| Compound | System | Method | Remark | Anharmonic wavenumber estimated from a Morse potential [cm⁻¹] |
|---|---|---|---|---|
| amorphous Si3N4 with 4.3 F and 4.3 NH per nm² | band of the N-H stretch of weakly hydrogen-bonded NH bonded to two Si (one mode per cell), supercell cross-section 1.2 nm² | r2SCAN+rVV10 | such values missed their lab check in r2SCAN+rVV10; one small patch, and a learned potential made the glass; rough for a hydrogen-bonded group | 3384 |